According to HSE06 on r²SCAN geometries, a Zn atom (bonded to 5 O at 1.93 to 2.25 Å) in a-InGaZnO4 (quenched, defect-free, sample ID 5) (remark: such values missed their lab check; a learned potential made the glass) has a C_Q(⁶⁷Zn) of -13.7 MHz.

At the DD-PBE0 on HSE06 geometries level, the complex formed by substitutional Sb and interstitial Si in c-silicon (charge 0, spin 1/2, about Cs symmetry, nucleus: Si with 3 Si at 2.30 to 2.34 Å and 1 Sb at 2.45 Å, part of the defect, 2.45 Å from the atom with the most spin) shows a ∫(ρ↑ − ρ↓) dV over the atom's Voronoi cell of 0.009 electrons.

At the r²SCAN on r²SCAN+rVV10 geometries level, an O atom (in C5H7O2; bonded to C, and to Hf of the surface; one of 2 alike) of reacted acetylacetone (enol) (split into C5H7O2 (on Hf) and H (on O)) on clean monoclinic HfO2(-111) slab (0.76 nm⁻² coverage) (remark: other products may be lower) shows a ground-state q_Bader(O) of -1.25 e, a Bader charge of O with the core hole (hole charge included) of -0.74 e, an adsorbate Bader electron gain in the core-hole state (overstates charge transfer) of 0.20 and a spread of initial-state O 1s binding-energy shifts over like sites (maximum minus minimum) of 0.12 eV.

According to rev-vdW-DF2, CH3NHCH2(a) → CH3NHCH(a) + H(a) on the Ru(0001) facet has a d_TS(C-H), breaking bond of 1.59 Å, a modulus of the imaginary harmonic frequency of the transition structure on a rigid slab of 826 cm⁻¹, a Q_ads^TS (Bader, net) of -0.26 e and a ZPE correction to E_a,fwd of -0.12 eV.